[r2SCAN+rVV10] monoclinic thallium thulium yttrium sulfide Tl3TmY2S6 (#12): mean electron mass = 0.92 m_e
[r2SCAN+rVV10] orthorhombic Ag1 Br1 Cl3 Tl2 (#38): mean electron mass = 4.30 m_e
[r²SCAN] monoclinic H2 Mg1 O8 Se2 (#14): mean electron mass = 0.63 m_e
[r2SCAN+rVV10] triclinic Hf1 P1 S5 Tl1 (#2): mean electron mass = 1.10 m_e
[r2SCAN+rVV10] rhombohedral rubidium lead uranium sulfide Rb2PbU3S8 (#160): mean electron mass = 3.30 m_e
[r2SCAN+rVV10] Sr6As2PN (P21/c): mean electron mass = 0.22 m_e
[r2SCAN+rVV10] trigonal cesium potassium zirconium chloride CsKZrCl6 (#163): mean electron mass = 18.00 m_e
[r²SCAN] monoclinic F2 O1 Pu1 (#15): mean electron mass = 9.00 m_e
[r2SCAN+rVV10] triclinic C14H7N4O12Rb (#2): mean electron mass = 12.00 m_e
[r2SCAN+rVV10] orthorhombic Ag2 Br2 Cd1 S1 (#36): mean electron mass = 0.23 m_e
[r2SCAN+rVV10] monoclinic potassium lithium neptunium telluride KLiNpTe3 (#11): mean electron mass = 14.00 m_e
[HSE06+SOC] 87R-silicon carbide: mean electron mass = 0.51 m_e; vs experiment: SiC (alpha, wurtzite, P63mc): electron mass = 0.6 m_e (300 K)